| Compound | Space group | System | Method | Remark | Result |
|---|---|---|---|---|---|
| orthorhombic Ni$_{2}$SnSb | Pbcm | - | PET-OMat-S (machine-learned potential) | without LO-TO splitting | highest optical phonon frequency at Γ 269 1/cm |
| tetragonal zirconium germanate (ZrGeO$_{4}$) | I4$_{1}$/a | La-on-Zr substitution, 1-in-4 replacement | r2SCAN+rVV10 | - | total spin moment m$_{s}$ of the cell 1 μB; largest single-site spin moment (m$_{max}$) 0.225 μB |
| wolframite-type gallium tantalate | P2/c | Ni-on-Ga substitution, with 12.5% nickel | DFT (r2SCAN) | - | total spin moment m$_{s}$ of the cell 3 μB; largest single-site spin moment (m$_{max}$) 2.017 μB |
| CuSiAsS | R3m | (11-20) surface, 5.6 Å film | v2-sregTM | - | WF 5.30 eV |